DFT results

| Formula | Symmetry | Functional | Bulk modulus B0 [GPa] |
|---|---|---|---|
| PdSi31B16P16 | No. 5 | DFT (r2SCAN) | 125 |
| InRh7 | No. 225 | DFT (r2SCAN) | 248 |
| ordered RhIn0.2Al0.8 | No. 123 | DFT (r2SCAN) | 201 |
| GaMgAgTe3 | No. 20 | DFT (r2SCAN) | 42 |
| Cu2BeSiTe4 | I-4 | DFT (r2SCAN) | 59 |
| PtPd2Nb | No. 139 | DFT (r2SCAN) | 234 |
| Zr3Hf2N4 | No. 12 | DFT (r2SCAN) | 228 |
| Al3Ti4C6 | No. 194 | DFT (r2SCAN) | 219 |
| SnNaSbTe3 | No. 12 | r2SCAN+rVV10 | 38 |
| ZrMg31C48 | No. 8 | DFT (r2SCAN) | 118 |
| Zr2PbC | P63/mmc | DFT (PBEsol) | 128 |
| IrLaCa2 | No. 63 | r2SCAN+rVV10 | 31 |
| Ta5ZrC6 | No. 12 | DFT (r2SCAN) | 321 |
| Ca3SbN | No. 221 | DFT (r2SCAN) | 63 |
| tetragonal SiS2 | I-42d | DFT (r2SCAN) | 30 |
| CuSc2Si | No. 11 | r2SCAN+rVV10 | 99 |
| Y4O4S3 | Amm2 | DFT (r2SCAN) | 102 |
| ordered Hf0.8Ti0.2C | No. 87 | DFT (r2SCAN) | 246 |
| Sn7Be8VAs16 | No. 82 | DFT (r2SCAN) | 69 |
| Ga3Sc6O2 | No. 139 | r2SCAN+rVV10 | 96 |
| ZnCsF4 | No. 15 | DFT (r2SCAN) | 35 |
| Ag2BaLi5 | No. 71 | r2SCAN+rVV10 | 20 |
| Mn4N3 | No. 139 | DFT (r2SCAN) | 140 |
| Fe3Ge | No. 221 | DFT (r2SCAN) | 170 |
| Mo2Sr5N7 | No. 2 | r2SCAN+rVV10 | 74 |
| Ag18Bi5RuSe18 | P1 | r2SCAN+rVV10 | 41 |
| Cu2In2Te3S | C2 | r2SCAN+rVV10 | 57 |
| Al3La2Si | No. 25 | DFT (r2SCAN) | 72 |
| Ga3ZnBa | No. 107 | DFT (r2SCAN) | 53 |
| Bi2Ba3Se6 | No. 12 | r2SCAN+rVV10 | 42 |
| Nd2NCl3 | No. 60 | r2SCAN+rVV10 | 45 |
| Sr3MgIrO6 | R-3c | DFT (r2SCAN) | 119 |